First-principles data

| Formula | Symmetry | System | Method | Remark | Result |
|---|---|---|---|---|---|
| hcp Ru(0001) / 4 atomic planes of Mo2N (fcc metal with ordered N in half of its octahedral holes)(001) / hcp Ru(0001) junction | - | bottom-to-top order, 17:6:17 commensurate interface supercell (surface cells per layer), max. strain 2.3%, layer-to-layer twist of close-packed rows 4°, then 4° | PBEsol + Landauer transport | the same calculation in r2SCAN missed its lab check on sharp joins of pure metals; an idealized interface | specific resistance 1.99 fΩ m²; mean electron reflection probability 77.0 %; Landauer conductance per area 0.3864 ×10¹⁵ S/m² |
| the intermediate in the aqueous oxidation of the Si-Si bond of SiH2-SiH2 in the ring SiH2(SiH2)4 (a cluster model of amorphous silicon) by HO2⁻ | - | 3 further explicit waters, etchant at 1 mol/L, multistep oxidation; at this point: adduct | B3LYP-D4/C-PCM | - | Si-Si distance (bond to the leaving group) 2.350 Å; Si-O distance (new bond) 1.961 Å; angle between the new bond and the bond to the leaving group 94 degrees |
| bare Mo(110) | - | reaction Et* → CH2=CH2* + H* (ligand's decomposition on a metal; following C2H6 → Et* + H), 1.12 nm² cell | transition-state theory on r2SCAN+rVV10 | - | log10 of the rate constant of crossing the barrier in s⁻¹ (100 °C) 10.3; log10 of the rate constant of crossing the barrier in s⁻¹ (200 °C) 10.9; log10 of the rate constant of crossing the barrier in s⁻¹ (300 °C) 11.3; log10 of the rate constant of crossing the barrier in s⁻¹ (400 °C) 11.6 |
| dissociation of adsorbed NHNH into 2 adsorbed NH on Ir(211) | - | - | harmonic transition-state theory on optB88-vdW//rev-vdW-DF2 | the same calculation in rev-vdW-DF2 missed its lab check on barriers | log10 of the forward rate constant in s⁻¹ (200 °C) 1.8; log10 of the forward rate constant in s⁻¹ (300 °C) 3.7; log10 of the forward rate constant in s⁻¹ (400 °C) 5.0; log10 of the backward rate constant in s⁻¹ (300 °C, per site at unit coverages) -7.1; log10 of the reaction probability per collision from the gas (300 °C) 0.0 |
| antipolar orthorhombic (Pbca) HfO2 with Sn on 3.12% of the cation sites and uncompensated vacancies on 1.56% of the O sites | - | stress-free, one quasi-random Hf31SnO63 cell | r2SCAN+rVV10 | - | mean Bader charge of Sn 1.47 e; mean Bader charge of Hf 2.73 e; mean Bader charge of O -1.36 e |
| diamond (carbon) | - | Li(C), ground-state configuration in each charge state | DD-r2SCAN | - | lowest principal value of the elastic dipole (positive if it expands the crystal) (charge -1, Fermi level at the valence band top) 12.6 eV; middle principal value of the elastic dipole (positive if it expands the crystal) (charge -1, Fermi level at the valence band top) 13.4 eV; highest principal value of the elastic dipole (positive if it expands the crystal) (charge -1, Fermi level at the valence band top) 23.4 eV |
| amorphous SiO2 film surface with an areal OH density of 4.1/nm² | - | reaction O-H* + MoCp2H2 → O-MoH(C5H5)2* + H2 (MoCp2H2 = bis(cyclopentadienyl)dihydridomolybdenum), A = 1.45 nm², P = 10 Pa | transition-state theory on r2SCAN+rVV10 | not checked against measurements; one patch of a glass that a learned potential made; the reference surface relaxed to a lower form; the slab has a lower form; the surface rearranged as it relaxed | log10 of the prefactor of desorption of the gaseous product in s⁻¹ (250 °C) 12.3; log10 of the rate constant of desorption of the gaseous product in s⁻¹ (250 °C) 12.6 |
| amorphous Al2O3 with 7.2 OH per nm² | - | reaction O-H* + Ru(tmm)(CO)3 → O-Ru(CO)3(tmm·H)* (Ru(tmm)(CO)3 = tricarbonyl(trimethylenemethane)ruthenium) at a full inhibitor layer of ethanol (bound by EtOH + OH* → C2H5O* + H2O; 5.4 per nm²), less one molecule per cell,, 1.11 nm² cell | r2SCAN+rVV10 | not checked against measurements; one patch of a glass that a learned potential made; the slab has a lower form | transition-state energy (relative to the separated reactants) 2.24 eV; activation barrier (from the adsorbed state) 2.99 eV; shift of the transition-state energy by the inhibitor (inhibited less uninhibited surface, each at its best site) 1.77 eV; reaction energy (from the separated reactants to the adsorbed products) 1.64 eV |
| AlAs (aluminium arsenide) | - | Na(Al) | DD-RSH-CAM | - | distance from the Na atom to its nearest neighbour, As (charge -2) 2.59 Å; displacement of the Na atom from the lattice site (charge -2) 0.03 Å |
| Sr3In4Pb | Cmcm | r2SCAN structure, axes a < b < c | DFT-PBEsol | - | ballistic conductance per area (across the (111) plane) 0.141 ×10¹⁵ S/m² |
| BN | F-43m | interstitial Ru, in the lowest form on its migration path | DFT (r2SCAN) | a rival form or path lies close; not checked against measurements | lowest principal value of the elastic dipole (positive if it expands the crystal) (charge +1, Fermi level at the valence band top) 40.0 eV; middle principal value of the elastic dipole (positive if it expands the crystal) (charge +1, Fermi level at the valence band top) 57.1 eV; highest principal value of the elastic dipole (positive if it expands the crystal) (charge +1, Fermi level at the valence band top) 81.1 eV |
| bimolecular gas-phase exchange Rh(CH2CHCH2)3 + Al(CH3)2Cl → Rh(CH2CHCH2)2Cl + Al(CH2CHCH2)(CH3)2 | - | - | ωB97X-D3(BJ) | - | transition-state entropy at 298 K and 1 bar (relative to the separated reactants, singlet path, step 1 of 2) -203.4 J/(mol K); zero-point contribution to the transition-state enthalpy (relative to the separated reactants, singlet path, step 1 of 2) 4.5 kJ/mol |
| gaseous Fe(iPr-amd) | - | name: (N,N'-diisopropylacetamidinato)iron | ωB97M-V//ωB97X-D3(BJ) | a ground state's spin is unsure | Fe 4s share of the orbital emptied by vertical ionization 69 %; N 2p share of the orbital emptied by vertical ionization 10 %; share of the orbital emptied by vertical ionization that lies outside the free atoms' occupied shells 15 %; root-mean-square radius of the orbital emptied by vertical ionization 1.9 Å |
| O in place of one Ru atom 4.2 Å below the Al/Ru-terminated RuAl(110) surface | - | O relaxes off the site | rev-vdW-DF2 | this method missed its lab check on pure metals | substitution energy (O taken from gaseous H2O minus H2, Ru returned to solid Ru) 2.32 eV |
| 2×1-reconstructed Si(100) surface with each dimer atom capped by a single hydrogen atom | - | reaction Si-H* + AlMe2(OiPr) → Si-Me* + AlHMe(OiPr) (ligand's swap with surface hydrogen), A_cell = 1.18 nm² | r2SCAN+rVV10 | - | zero-point correction to the activation barrier (from the adsorbed state) 0.03 eV; zero-point correction to the transition-state energy (relative to the separated reactants) 0.04 eV; zero-point correction to the adsorption energy before reaction 0.00 eV; zero-point correction to the reaction energy (from the separated reactants to the separated products) 0.00 eV |
| Pd_6 cluster adsorbed on Ta(110) | - | lowest total energy among the structures sampled, no cluster-surface reaction | DFT-PBEsol | the same calculation in r2SCAN+rVV10 missed its lab check | binding energy per atom against isolated adatoms (positive if bound) 0.03 eV; energy to detach one atom as an isolated adatom -0.21 eV; energy per atom relative to the bulk metal -0.96 eV; binding energy per atom against free atoms (positive if bound) 5.40 eV; energy to split into adsorbed clusters of 4 and 2 atoms -0.13 eV; energy to split into adsorbed clusters of 3 and 3 atoms -0.11 eV |
| SiGe (F-43m) with Ga replacing 3.12% of the Ge atoms (7.3×10²⁰ cm⁻³) | - | periodically doped ordered alloy, neutral impurities, r2SCAN cell parameters from before doping, excluding SOC | TASK on r2SCAN geometries | not checked against measurements | band velocity relative to the undoped band's (corrected for the array's band folding, at the Fermi surface) 1; spectral weight kept by the unfolded band (at the Fermi surface) 94 %; share of the band on Ga (at the Fermi surface) 4.3 %; share of the band on the replaced atom before doping (at the Fermi surface) 1.9 % |
| short-circuited Pd(001)/PbTiO3(001)/Pd(001) capacitor with a tetragonal P4mm film | - | 16 cation planes thick, ending in TiO2 below and PbO above, fcc Pd strained to fit the film, abrupt single-domain model, polarized away from the top interface, at the interface that the polarization points toward | r2SCAN+rVV10 | not checked against measurements | areal density of contacts from the film's O to the electrode's Pd 13.3 per nm²; shortest length of contacts from the film's O to the electrode's Pd 2.23 Å; mean length of contacts from the film's O to the electrode's Pd 2.23 Å; areal density of contacts from the film's Ti to the electrode's Pd 26.6 per nm²; shortest length of contacts from the film's Ti to the electrode's Pd 2.82 Å; mean length of contacts from the film's Ti to the electrode's Pd 2.82 Å |
| gaseous MoH4 | - | - | ωB97M(2)//PBE0-D3(BJ) | - | energy of the broken-symmetry singlet relative to the triplet 41.2 kJ/mol |
| surface reaction Ta(NH)Cl2(ads) → Ta(HCl)NCl(ads) on N-terminated ε-TaN(10-11) | - | - | r2SCAN+rVV10//rev-vdW-DF2 | this method puts whole depositions too far uphill | reaction energy (each species adsorbed separately) 2.54 eV |
| bare Ru(0001) | - | intact adsorbed H2O, coverage 0.99 per nm² | r2SCAN on r2SCAN+rVV10 geometries | - | work function with the adsorbate 4.53 eV |
| H-terminated Si(001)-(2×1) apart from the reaction site, with one subsurface P atom directly below the reaction site | - | reaction Cl* + H* → HCl(g) (recombinative desorption) at the two atoms of one dimer (Si-Cl and Si-H), in-plane supercell area 2.36 nm² | RPBE//r2SCAN+rVV10 | not checked against measurements | reaction energy (to the separated products) 1.58 eV; reaction energy (to the adsorbed products, before desorption) 1.60 eV; desorption energy of the gaseous product -0.02 eV |
| Cu (copper) | Fm-3m | Ti–Ti solute pair (both atoms on Cu lattice sites), 108-atom host supercell | PBEsol on rescaled r2SCAN geometries | the same calculation in r2SCAN missed its lab check on indium's pairs in Cu and Ag; the interaction reaches far, so further shells and periodic images may matter | binding energy (of the most stable configuration found, positive if they attract) 0.103 eV |
| rutile TiO2 | - | (100) film strained 50% of the way to the lattice of IrO2, space group P42nm, the ideal rutile cell's axes, single domain at 0 K and fixed strain | DFT (LDA) | the same calculation in r2SCAN+rVV10 missed its lab check; functionals give different space groups; the cell is polar, so this may be a frozen ferroelectric's response; undoped rutile TiO2 comes out much too soft | permittivity between fields of ±1 MV/cm (normal to the film) 189; polarization induced by 1 MV/cm (normal to the film) 16.62 μC/cm²; energy density stored at 1 MV/cm (normal to the film) 8.92 J/cm³ |